Computed values

Ti3AlC(001)/m-HfO2(001)/Ti3AlC(001) stack with an interstitial Cl (1.9 Å from the electrode's outer plane at interface 1, 7.5×10¹³ per cm²) was studied in LAK (remark: one site in one model), where its number of Bader electrons that the electrode gains from the defect equals -0.67 and its Bader charge of the Cl atom equals -0.91 e.
interstitial B atom in a stack of amorphous HfO2 and amorphous SiO2 contacted on both sides by TiN(001) electrodes, with 1.7 additional O atoms per square nanometre (1.5 Å from the electrode's outer plane at interface 1 (with the amorphous HfO2), 8.6×10¹³ per cm²) was studied in GGA-PBEsol (remark: one site in one model), where its number of Bader electrons that the electrode gains from the defect equals 1.58 and its Bader charge of the B atom equals 2.23 e.